Calculated properties

At the r2SCAN on r2SCAN+rVV10 geometries level, 2H-MoS2 (P63/mmc) with N on 1.56% of the S sites (5.8×10²⁰ cm⁻³) (bulk layered crystal, periodic array of neutral dopants, at the undoped r2SCAN+rVV10 lattice, no spin-orbit coupling) (remark: not checked against measurements) shows an energy of the conduction valley at K relative to the band edge (undoped host) of 0.065 eV and a change on doping in the energy of the conduction valley at K relative to the band edge of -0.068 eV.